Simulation summary

Crystal, Space group, Theory, Remark, ΔH_mix relative to CuCl (F-43m) and AgCl (F-43m) [meV/atom]
AgCuCl2, "P-4m2, tetragonal", revPBE, doubtful: the cell and its end members may not have kept one structure, 7.502